Simulation summary

Crystal & Symmetry & System & Functional & Remark & Result \\
\hline
Sn2Si3Ge3 & P21 & 2 + 2 superlattice & SevenNet-l3i5 (machine-learned potential) & - & B$_0$ 61 GPa \\
CoPt2Ni2 & R3m & - & DFT-PBE & doubtful: it includes the strain energy of another functional's geometry & E$_f$ 0.00 eV/atom \\
Au$_3$CuSb$_4$ & P2/m, No. 10 & - & r2SCAN+rVV10 & - & density of states N(E) averaged over approximately E$_F$ ± 0.4 eV 0.411 states/eV per atom \\
InGaO$_3$ II & - & - & DFT-PBEsol & - & average electron effective mass 0.20 m0 \\
MnFe$_3$Pt$_2$Ni$_2$ & Amm2, No. 38 & - & DFT (LDA) & - & magnetic moment per atom 1.66 μ_B/atom \\
PbHgTe$_2$ & - & two-dimensional crystal, bilayer, 0° twist, Te at the hollow site & r2SCAN+D3(BJ) & - & interlayer binding energy of the bilayer 0.263 J/m² \\
Hf$_2$TiSnC$_2$O$_2$ & Pm, No. 6 & superlattice with a 2 + 2 repeat & DFT-r2SCAN & - & E$_f$ -1.49 eV/atom \\
HfTiSiGe & Pm, No. 6 & - & revTPSS & doubtful: it includes the strain energy of another functional's geometry & E$_f$ -0.85 eV/atom \\